At the r2SCAN ΔSCF on r2SCAN+rVV10 geometries level, a C atom (in C10H18HfNO; bonded to 3 H and N; one of 2 alike) of the adsorbed product of the step O-Hf(C5H5)(NMe2)2* + iPrOH → O-Hf(C5H5)(NMe2)(OiPr)* + HNMe2 (earlier: HfCp(NMe2)3 binds at O-H and loses NMe2 as HNMe2) on α-cristobalite SiO2(101) with 4.9 single silanols per nm² (coverage 0.61 per nm²) (remark: not checked against measurements; the product may have lower forms) shows a C 1s core-level shift relative to C bonded to 3 H and one N in gas-phase CpHf(NMe2)3 of 0.11 eV, an initial-state shift ΔE_init(C 1s) relative to C bonded to 3 H and N in a free CpHf(NMe2)3 molecule of 0.67 eV and a screening part of the carbon 1s core-level shift measured from C with 3 H and one N as bonded neighbours in CpHf(NMe2)3 vapour of -0.56 eV.

At the PBEsol ΔSCF on r2SCAN+rVV10 geometries level, a C atom (bonded to 3 C and Ru; one of 3 alike) of intact adsorbed (2,4-dimethylpentadienyl)(ethylcyclopentadienyl)ruthenium on O-precovered Ru(0001) (0.25 ML, hcp sites, 2×2) (θ = 0.99 nm⁻²) (remark: not checked against measurements) shows a core-level C 1s binding-energy shift (relative to C bonded to 3 C and Ru in gaseous Ru(EtCp)(dmpd), 1.42, 1.43, 1.50 and 2.23 Å from its heavy neighbours, after adding the adsorbate-free surface's work function) of 0.38 eV.

According to RPBE ΔSCF on r2SCAN+rVV10 geometries, a C atom (bonded to H, 2 C and Hf; one of 10 alike) of intact adsorbed HfCp2Cl2 on bare Mo(110) (coverage 0.89 per nm²) (remark: not checked against measurements; at best metastable, as a reacted form is lower; a charge-transfer final state, so the main line may lie higher) has a core-level C 1s binding-energy shift (relative to C bonded to H, 2 C and Hf in gaseous HfCp2Cl2, after adding the adsorbate-free surface's work function) of -0.91 eV.

According to r2SCAN ΔSCF on r2SCAN+rVV10 geometries, a C atom (in C2H6N; bonded to 3 H and N; 1.7 Å above the adsorbate-free surface's top heavy atom) of reacted Sn(NMe2)4 (split into C6H18N3Sn (on Si) and C2H6N (on Si)) on bare Si(100) p(2×2) surface with tilted dimers (θ = 0.85 nm⁻²) (remark: not checked against measurements; other products may be lower) has a C 1s core-level shift relative to C bonded to 3 H and N in gas-phase Sn(NMe2)4 of -0.39 eV, an initial-state term of the carbon 1s core-level shift (CLS), taking carbon bonded to 3 H and N in an isolated Sn[N(CH₃)₂]₄ molecule as zero of 1.22 eV and a final-state (screening) part of the C 1s shift (relative to C bonded to 3 H and N in gaseous Sn(NMe2)4) of -1.61 eV.

At the HSE06 ΔSCF on r2SCAN+rVV10 geometries level, a C atom (in C5HF6O2; bonded to H and 2 C) of reacted hexafluoroacetylacetone (enol) (split into C5HF6O2 (on Hf) and H (on O)) on amorphous HfO2 surface with OH at an areal density of 6.7 nm⁻² (θ = 0.84 nm⁻²) (remark: not checked against measurements; one small patch, and a learned potential made the glass; other products may be lower) shows a C 1s XPS chemical shift with respect to gaseous hfacH (C bonded to H and 2 C) of -2.44 eV.